We ran r2SCAN+rVV10 shifted to the HSE06 gap on Rb3TaS4 (space group Pnma) and found that its refractive index n (λ → ∞) is 1.99, its high-frequency dielectric constant is 3.96, its index of refraction at 589 nm is 2.08, its Δn (long-wavelength limit) is 0.016, its optical birefringence at 589 nm is 0.018 and its Abbe number is 15.

When InCa3Sb3 (space group Pnma, no. 62) is calculated with r2SCAN+rVV10 shifted to the HSE06 gap, the refractive index n (λ → ∞) is 3.39, the high-frequency dielectric constant is 11.5, the index of refraction at 589 nm is 4.36, the Δn (long-wavelength limit) is 0.146, the optical birefringence at 589 nm is 0.337 and the photon energy hν at the 1 per micron onset of direct absorption is 1.20 eV.

We ran r2SCAN+U shifted to the HSE06 gap on MnS3O9 (space group Cc, no. 9) and found that its refractive index n (λ → ∞) is 1.63, its high-frequency dielectric constant is 2.65, its index of refraction at 589 nm is 1.65, its Δn (long-wavelength limit) is 0.108, its optical birefringence at 589 nm is 0.123 and its Abbe number is 33.

When UPa2Rb3N6 (space group C2/m, no. 12) is calculated with r2SCAN shifted to the HSE06 gap, the refractive index n (λ → ∞) is 2.29, the high-frequency dielectric constant is 5.24, the index of refraction at 589 nm is 2.38, the Δn (long-wavelength limit) is 0.306, the optical birefringence at 589 nm is 0.347 and the Abbe number is 17.

We ran r2SCAN+rVV10 shifted to the HSE06 gap on InY2RbSe4 (space group P-6m2, no. 187) and found that its refractive index n (λ → ∞) is 2.55, its high-frequency dielectric constant is 6.49, its index of refraction at 589 nm is 2.78, its Δn (long-wavelength limit) is 0.035, its optical birefringence at 589 nm is 0.052 and its photon energy hν at the 1 per micron onset of direct absorption is 2.86 eV.

We ran r2SCAN+U shifted to the HSE06 gap on VSbP2O8 (space group P21/m, no. 11) and found that its refractive index n (λ → ∞) is 1.80, its high-frequency dielectric constant is 3.25, its index of refraction at 589 nm is 1.83, its Δn (long-wavelength limit) is 0.107, its optical birefringence at 589 nm is 0.120 and its Abbe number is 35.

We ran r2SCAN+rVV10 shifted to the HSE06 gap on InCd2TlCl8 (space group C2/m, no. 12) and found that its refractive index n (λ → ∞) is 1.88, its high-frequency dielectric constant is 3.53, its index of refraction at 589 nm is 1.93, its Δn (long-wavelength limit) is 0.052, its optical birefringence at 589 nm is 0.057 and its Abbe number is 25.

We ran r2SCAN shifted to the HSE06 gap on Os2Mg4NaH13 (space group P63/mmc, no. 194) and found that its refractive index n (λ → ∞) is 2.05, its high-frequency dielectric constant is 4.19, its index of refraction at 589 nm is 2.09, its Δn (long-wavelength limit) is 0.042, its optical birefringence at 589 nm is 0.047 and its Abbe number is 32.

When InNaBr3 (space group R3, no. 146) is calculated with r2SCAN+rVV10 shifted to the HSE06 gap, the refractive index n (λ → ∞) is 1.98, the high-frequency dielectric constant is 3.92, the index of refraction at 589 nm is 2.13, the Δn (long-wavelength limit) is 0.003, the optical birefringence at 589 nm is 0.015 and the photon energy hν at the 1 per micron onset of direct absorption is 2.70 eV.

We ran r2SCAN+rVV10 shifted to the HSE06 gap on CuP15 (space group P-1, no. 2) and found that its refractive index n (λ → ∞) is 3.31, its high-frequency dielectric constant is 10.9, its index of refraction at 589 nm is 4.03, its Δn (long-wavelength limit) is 0.365, its optical birefringence at 589 nm is 0.790 and its photon energy hν at the 1 per micron onset of direct absorption is 1.90 eV.

We ran r2SCAN+rVV10 shifted to the HSE06 gap on MoW2Te2S4 (space group P-6m2, no. 187) and found that its refractive index n (λ → ∞) is 3.69, its high-frequency dielectric constant is 13.6, its index of refraction at 589 nm is 4.22, its Δn (long-wavelength limit) is 0.906, its optical birefringence at 589 nm is 1.128 and its photon energy hν at the 1 per micron onset of direct absorption is 1.20 eV.

When Er5(BO3)2F9 (space group C2/c) is calculated with r2SCAN shifted to the HSE06 gap, the refractive index n (λ → ∞) is 1.67, the high-frequency dielectric constant is 2.79, the index of refraction at 589 nm is 1.68, the Δn (long-wavelength limit) is 0.028, the optical birefringence at 589 nm is 0.029 and the Abbe number is 84.

We ran r2SCAN+rVV10 shifted to the HSE06 gap on NpSc2Ag2Se6 (space group C2/m, no. 12) and found that its refractive index n (λ → ∞) is 2.83, its high-frequency dielectric constant is 8.03, its index of refraction at 589 nm is 3.38, its Δn (long-wavelength limit) is 0.187, its optical birefringence at 589 nm is 0.467 and its photon energy hν at the 1 per micron onset of direct absorption is 1.97 eV.

When MnSb2F12 (space group P-1, no. 2) is calculated with r2SCAN+U+rVV10 shifted to the HSE06 gap, the refractive index n (λ → ∞) is 1.49, the high-frequency dielectric constant is 2.22, the index of refraction at 589 nm is 1.50, the Δn (long-wavelength limit) is 0.003, the optical birefringence at 589 nm is 0.003 and the Abbe number is 61.

We ran r2SCAN+rVV10 shifted to the HSE06 gap on CsIBr6 (space group C2/m, no. 12) and found that its refractive index n (λ → ∞) is 2.47, its high-frequency dielectric constant is 6.09, its index of refraction at 589 nm is 3.94, its Δn (long-wavelength limit) is 0.631, its optical birefringence at 589 nm is 2.591 and its photon energy hν at the 1 per micron onset of direct absorption is 1.90 eV.

We ran r2SCAN+rVV10 shifted to the HSE06 gap on Ba2YAlSe5 (space group P-1) and found that its refractive index n (λ → ∞) is 2.34, its high-frequency dielectric constant is 5.48, its index of refraction at 589 nm is 2.47, its Δn (long-wavelength limit) is 0.045, its optical birefringence at 589 nm is 0.054 and its photon energy hν at the 1 per micron onset of direct absorption is 3.30 eV.

We ran r2SCAN shifted to the HSE06 gap on PtCa2O4 (space group Cmmm, no. 65) and found that its refractive index n (λ → ∞) is 2.02, its high-frequency dielectric constant is 4.08, its index of refraction at 589 nm is 2.08, its Δn (long-wavelength limit) is 0.235, its optical birefringence at 589 nm is 0.268 and its Abbe number is 24.

When Th2BeBaN4 (space group Cmcm, no. 63) is calculated with r2SCAN shifted to the HSE06 gap + SOC, the refractive index n (λ → ∞) is 2.53, the high-frequency dielectric constant is 6.40, the index of refraction at 589 nm is 2.72, the Δn (long-wavelength limit) is 0.065, the optical birefringence at 589 nm is 0.150 and the photon energy hν at the 1 per micron onset of direct absorption is 2.36 eV.

We ran r2SCAN+rVV10 shifted to the HSE06 gap on Ga2HgBr8 (space group C2/m, no. 12) and found that its refractive index n (λ → ∞) is 1.96, its high-frequency dielectric constant is 3.83, its index of refraction at 589 nm is 2.03, its Δn (long-wavelength limit) is 0.088, its optical birefringence at 589 nm is 0.100 and its Abbe number is 17.

We ran r2SCAN shifted to the HSE06 gap on Ba4Re2O12B (space group Cm, no. 8) and found that its refractive index n (λ → ∞) is 2.08, its high-frequency dielectric constant is 4.34, its index of refraction at 589 nm is 2.19, its Δn (long-wavelength limit) is 0.069, its optical birefringence at 589 nm is 0.148 and its photon energy hν at the 1 per micron onset of direct absorption is 1.71 eV.

When CsFeUN3 (space group P21/m) is calculated with r2SCAN shifted to the HSE06 gap, the refractive index n (λ → ∞) is 2.89, the high-frequency dielectric constant is 8.33, the index of refraction at 589 nm is 2.19, the Δn (long-wavelength limit) is 1.269, the optical birefringence at 589 nm is 0.467 and the photon energy hν at the 1 per micron onset of direct absorption is 1.48 eV.

When CrV3P6O24 (space group R3, no. 146) is calculated with r2SCAN+U shifted to the HSE06 gap, the refractive index n (λ → ∞) is 2.20, the high-frequency dielectric constant is 4.82, the index of refraction at 589 nm is 2.63, the Δn (long-wavelength limit) is 0.052, the optical birefringence at 589 nm is 0.160 and the photon energy hν at the 1 per micron onset of direct absorption is 1.94 eV.

We ran r2SCAN+rVV10 shifted to the HSE06 gap on KSbTeSe (space group P3m1, no. 156) and found that its refractive index n (λ → ∞) is 3.41, its high-frequency dielectric constant is 11.6, its index of refraction at 589 nm is 4.63, its Δn (long-wavelength limit) is 0.505, its optical birefringence at 589 nm is 1.550 and its photon energy hν at the 1 per micron onset of direct absorption is 1.79 eV.

When AlBi2Se2BrCl4 (space group P-1, no. 2) is calculated with r2SCAN+rVV10 shifted to the HSE06 gap, the refractive index n (λ → ∞) is 2.48, the high-frequency dielectric constant is 6.17, the index of refraction at 589 nm is 2.75, the Δn (long-wavelength limit) is 0.258, the optical birefringence at 589 nm is 0.428 and the photon energy hν at the 1 per micron onset of direct absorption is 2.34 eV.